Simulation summary

HISS+SOC predicts that SrTl₂Se₂O₈ (space group R3̄m) has a conduction-band effective mass of 1.18 mₑ.
r2SCAN gives LuAgMo₂O₈ (space group P3̄m1) (remark: doubtful) a conduction-band effective mass of 2.23 mₑ.
r2SCAN gives LiS (space group P63/mmc) (+4.5% biaxial strain in the (0001) plane) a conduction-band effective mass of 0.68 mₑ.
PBEsol gives Sr₂ZrPbO₆ (space group C2/m) a conduction-band effective mass of 0.38 mₑ.
r2SCAN gives PbZn₆S₇ (space group R3m) a conduction-band effective mass of 1.09 mₑ.
HSE06 gives Na₂SnCl₄ (space group Cmmm) a conduction-band effective mass of 0.66 mₑ.
LDA gives Mg₂PbZnTe₄ (space group Cm) a conduction-band effective mass of 0.33 mₑ.
WC predicts that H3GaNF3 (space group Aem2) (+0.75% biaxial strain in the (010) plane) has a conduction-band effective mass of 0.56 mₑ.
TASK predicts that α-AgGaO₂ (space group R3̄m) has a conduction-band effective mass of 0.38 mₑ.
SCAN predicts that CaZrPb₂O₆ (space group P4mm) has a conduction-band effective mass of 0.29 mₑ.
LDA predicts that PbHfS₃ (space group R3c) (-1.6% biaxial strain in the (0001) plane) has a conduction-band effective mass of 0.37 mₑ.
TASK predicts that Cu₄CdSi₂S₇ (space group C2) has a conduction-band effective mass of 0.31 mₑ.
AM05 gives Rb₂K₂Ag₂AsP (space group P1) (P1 order with 67% unlike pairs) a conduction-band effective mass of 0.42 mₑ.
rVV10 gives C₆H₅BrN₂ (space group P1̄) (remark: doubtful) a conduction-band effective mass of 5.44 mₑ.
HSE06 predicts that HgCd₃Se₂Te₂ (space group P3m1) has a conduction-band effective mass of 0.07 mₑ.
AM05 predicts that HgMg4Se2Te3 (space group R3m) (-1.6% uniaxial strain along [11-20]) has a conduction-band effective mass of 0.13 mₑ.
HSEsol gives C8H6N2O2S4 (space group P-1) a conduction-band effective mass of 1.04 mₑ.
MGGAC predicts that TeAsBr (space group C2/m) (on the lattice of TeAsI) has a conduction-band effective mass of 0.37 mₑ.
mTASK gives SrBa₂Te₃ (space group P3̄m1) (on the lattice of SrPb2Te3) a conduction-band effective mass of 0.34 mₑ.
MS1 predicts that Al₂PSb (space group I4̄2d) (-1.6% uniaxial strain along [100]) has a conduction-band effective mass of 0.35 mₑ.
HSE06 gives Sr₄ZnCdSi₄O₂S₁₂ (space group P4̄) (+2% uniaxial strain along [100]) a conduction-band effective mass of 0.36 mₑ.
PBEsol predicts that Zn₂HgS₂Te (space group I4̄m2) (at 3 GPa) has a conduction-band effective mass of 0.08 mₑ.
LDA predicts that SnPt2Se6 (space group C2/m) has a conduction-band effective mass of 0.37 mₑ.
PBEsol+D3(BJ) predicts that Zn₂Cd₂SSeTe₂ (space group Amm2) (-0.8% biaxial strain in the (001) plane) (remark: doubtful: the differences between the cells may be largely numerical noise or rounding) has a conduction-band effective mass of 0.09 mₑ.
rVV10 predicts that C₁₃H₁₀N₄O₅ (space group C2) (+3% biaxial strain in the (010) plane, other dimensions held) has a conduction-band effective mass of 4.15 mₑ.
r2SCAN predicts that K₄HgP₂ (space group R3̄m) (+1% biaxial strain in the (11-20) plane) has a conduction-band effective mass of 0.31 mₑ.
PBEsol gives Cu₂ScAlSe₄ (space group Aem2) (remark: doubtful: the gap is so narrow that the bands may be inverted) a conduction-band effective mass of 0.23 mₑ.
HISS predicts that C₁₆H₂Br₂F₁₀N₄ (space group P1̄) (at 2 GPa) (remark: doubtful) has a conduction-band effective mass of 4.74 mₑ.
PBEsol predicts that Zr₃TiO₈ (space group I4̄2m) (remark: doubtful) has a conduction-band effective mass of 2.76 mₑ.
TM predicts that Ba2La2O5 (space group P4/mmm) (on the lattice of Ba2Y2O5) has a conduction-band effective mass of 0.52 mₑ.
r2SCAN gives LuSbO4 (space group I41/amd) a conduction-band effective mass of 0.37 mₑ.
rSCAN gives BeAg₂GeTe₃S (space group P1) a conduction-band effective mass of 0.30 mₑ.